DFT results

Formula; Space group; Method; Average volume per atom [Å³/atom]
CsK2Ag3C6; C2/m; GGA-PBEsol; 25.8